Simulation summary

Task: estimate the r²SCAN result for an Al$_3$Pt/amorphous HfSiO$_4$ gate stack (remark: a learned potential made the glass).
Answer: vacuum WF of the gate electrode with the dielectric removed 4.17 eV and W$_{sep}$ (unrelaxed) 1.25 J m-2

Task: estimate the r²SCAN result for a Ca/amorphous Al$_2$O$_3$ gate stack (remark: a learned potential made the glass).
Answer: vacuum WF of the gate electrode with the dielectric removed 2.81 eV

Q: What does r²SCAN give for a RhTi/amorphous ZrO$_2$ gate stack (remark: a learned potential made the glass)?
A: The vacuum WF of the gate electrode with the dielectric removed is 3.79 eV and the W$_{sep}$ (unrelaxed) is 3.14 J m-2.

Task: estimate the r²SCAN result for La on amorphous HfO2 (remark: a learned potential made the glass).
Answer: vacuum WF of the gate electrode with the dielectric removed 2.75 eV

Q: What does r²SCAN give for a Re/amorphous ZrO$_2$ gate stack (remark: a learned potential made the glass)?
A: The vacuum WF of the gate electrode with the dielectric removed is 4.55 eV and the W$_{sep}$ (unrelaxed) is 3.05 J m-2.

Q: What does r²SCAN give for a Hf$_3$Pt/amorphous HfO$_2$ gate stack (remark: a learned potential made the glass)?
A: The vacuum WF of the gate electrode with the dielectric removed is 3.51 eV and the W$_{sep}$ (unrelaxed) is 3.60 J m-2.

Q: What does r²SCAN give for a Ba$_3$Al/amorphous HfO$_2$ gate stack (remark: a learned potential made the glass)?
A: The vacuum WF of the gate electrode with the dielectric removed is 2.32 eV.

Task: estimate the r²SCAN result for a PtSi$_3$/amorphous ZrO$_2$ gate stack (remark: a learned potential made the glass).
Answer: vacuum WF of the gate electrode with the dielectric removed 4.73 eV and W$_{sep}$ (unrelaxed) 2.19 J m-2

Q: What does r²SCAN give for a Re/amorphous HfO$_2$ gate stack (remark: a learned potential made the glass)?
A: The vacuum WF of the gate electrode with the dielectric removed is 4.54 eV and the W$_{sep}$ (unrelaxed) is 2.77 J m-2.

Q: What does r²SCAN give for a MgPt/amorphous ZrO$_2$ gate stack (remark: a learned potential made the glass)?
A: The vacuum WF of the gate electrode with the dielectric removed is 3.54 eV and the W$_{sep}$ (unrelaxed) is 2.13 J m-2.

Q: What does r²SCAN give for a PtSn/amorphous Al$_2$O$_3$ gate stack (remark: a learned potential made the glass)?
A: The vacuum WF of the gate electrode with the dielectric removed is 4.37 eV and the W$_{sep}$ (unrelaxed) is 0.505 J m-2.

Task: estimate the r²SCAN result for a BaSi/amorphous Al$_2$O$_3$ gate stack (remark: a learned potential made the glass).
Answer: vacuum WF of the gate electrode with the dielectric removed 2.32 eV and W$_{sep}$ (unrelaxed) 1.67 J m-2